DFT results

[r²SCAN+rVV10//rev-vdW-DF2] decomposition of chemisorbed or physisorbed Ti(NH3)I2 to surface-bound Ti(NH3)I and I on N/Ti-terminated TiN(100) (remark: this method puts whole depositions too far uphill): reaction energy relative to isolated adsorbed species, without coadsorbate interactions = 0.79 eV
[HSE06 on r²SCAN geometries] GaAs [F-43m, #216], C_As at the Ga core of the 90° Shockley partial dislocation, Burgers vector 1/6⟨112⟩, line along ⟨110⟩, glide plane (111), core structure: glide set, with the double-period reconstruction, one defect per 16.0 Å of line (remark: the same calculation in r2SCAN missed its lab check in Si; the core shifts or is rebuilt, so it depends on the defects' spacing; includes the potential of a charged line, which depends on the cell): Eb to the dislocation (Eb > 0 attractive), EF at midgap, q_core = +1, q_bulk = -1 = 0.39 eV, segregation energy to the dislocation for charge state -1, sign chosen so that positive means attraction = -0.01 eV
[r²SCAN+rVV10] interstitial Ni inside the layer in free-standing monolayer GaSe (remark: not checked against measurements): binding energy of the free neutral atom to the sheet (positive if bound) = 3.94 eV
[LAK on r²SCAN geometries] amorphous indium-gallium oxide (1:5 In:Ga), H atom (of a hydroxyl; nearest O at 0.992 and 1.61 Å; its O has Ga at 1.97 Å (which has 6 O), In at 2.21 Å (5 O), In at 2.63 Å (5 O)) at interstitial H (charge -1; as a hydroxyl; nearest metals Ga at 2.4 Å, Ga at 2.4 Å, In at 2.5 Å, In at 2.6 Å and Ga at 3.0 Å) (remark: such values missed their lab check, which had only other elements; a learned potential made the glass; metals trap two of the electrons, and in HSE06 such forms are almost never as stable as charge +1): quadrupolar coupling C_Q(²H) = 0.202 MHz, η (EFG) = 0.09
[binary-encounter-Bethe (BEB) theory on Hartree-Fock orbitals with an ωB97M-V threshold] gaseous Te(SiMe3)2, name: bis(trimethylsilyl)tellurium (remark: not checked against measurements): 50 eV total electron ionisation (EI) cross-section = 28.5 Å², 70 eV total electron ionisation (EI) cross-section = 29.2 Å², 100 eV total electron ionisation (EI) cross-section = 27.7 Å², 200 eV total electron ionisation (EI) cross-section = 21.0 Å², 500 eV total electron ionisation (EI) cross-section = 11.9 Å², 1000 eV total electron ionisation (EI) cross-section = 7.14 Å²
[RPBE//r²SCAN+rVV10] α-cristobalite SiO2(101) with 4.9 ≡Si-OH per nm² (one OH per surface Si bearing it), etch step (*NH)(*O)2SiF + HF(g) + H2O(g) → (*O)2SiF2···*NH2 + H2O(g) (HF adding across the Si-N back bond, with H2O as the proton's relay; NH in place of one of the site's O neighbours), 1.63 nm² slab cell (remark: not checked against measurements): combined adsorption energy of the two reactant molecules before reaction (negative = exothermic) = -0.52 eV, net reaction energy including product desorption, relative to the separated reactants = 0.01 eV, ΔE from separated reactants to adsorbed products, prior to desorption = -0.11 eV, desorption energy (E_des) of the gas-phase product = 0.12 eV
[ωB97M-V without VV10//ωB97X-D3(BJ)] gaseous PS, name: phosphorus monosulfide (remark: not checked against measurements): static electronic polarizability (αxx + αyy + αzz)/3 = 6.79 Å3
[DD-PBE0 on HSE06 geometries] zincite (ZnO), substitutional Si on the Zn site complexed with a Zn-site vacancy (Si_{Zn}–V_{Zn}), charge +1, spin 1/2, about C1 symmetry, nucleus: Zn with 4 O at 1.94 to 2.00 Å, 2.0 Å from the atom with the most spin, the lower in isotropic coupling's size of 2 such (remark: the isotropic part lacks core polarization): ⁶⁷Zn Fermi contact parameter a = -17.7 MHz, ⁶⁷Zn dipolar hyperfine coupling T (A∥ = a_iso + 2T) = -1.71 MHz
[rev-vdW-DF2] hydroxylated monoclinic HfO2(001), with 7.6 bridging OH per nm², band of the antisymmetric Hf-O stretch of O bonded to three Hf (mixed with the bend of OH bonded to three Hf; skeletal bend at Hf bonded to six O; the highest in wavenumber of 3 such; one mode per cell) at the reacting site after the step O-H* + HfCl4 → O-HfCl3* + HCl, 1.1 nm² cell (remark: such values missed their lab check in r2SCAN+rVV10; the product may have lower forms): vibrational frequency in the harmonic approximation = 615 cm-1
[TASK on r²SCAN geometries] β-Ga2O3 (space group C2/m) doped with 1.6×10²¹ cm⁻³ Ge (4.17% substitution on the Ga sublattice), ordered array of neutral impurities, 4 nearest-neighbor O, pure host's r2SCAN lattice, local symmetry Cs, spin-orbit coupling neglected (remark: not checked against measurements; another form is close in energy, and other methods may prefer it): EF − EC (rigid-band approximation, undoped host at the same electron concentration) = 1.279 eV, Fermi-level DOS of the undoped crystal in the rigid-band approximation (RBA) at the same electron density n = 2.4e+21 per eV per cm³
[r²SCAN+rVV10] bare a-InGaZnO4 surface, surface Zn atom (bonded to 4 O; 1.8 Å below the adsorbate-free surface's top heavy atom) beside intact adsorbed RuCp2, adsorbed at a surface density of 0.86 × 10¹⁴ per cm² (remark: one small patch, and a learned potential made the glass; a bond of the surface opens): minimum Zn–O bond length = 1.88 Å, longest Zn–O bond = 2.23 Å
[HSE06] an adatom of In on free-standing monolayer 2H-MoTe2 (remark: such sites, shapes and spins missed their lab check): total spin magnetization for charge state +1 = 0.0 μB, nearest-neighbor distance of the In atom (to Te) in the +1 charge state = 3.24 Å, h_In above the outer atomic plane (q = +1) = 2.49 Å, Bader partial charge on the In atom, cell charge +1 = 0.65 e, total spin magnetization for charge state 0 = 1 μB, nearest-neighbor distance of the In atom (to Te) in the 0 charge state = 3.16 Å